First-principles data

- BaGa3Al (I4mm): OFR2 density of states within about 0.2 eV of the Fermi level 0.288 states/eV per atom
- MgSeO4 (Cmcm): sX-LDA computed band gap 5.28 eV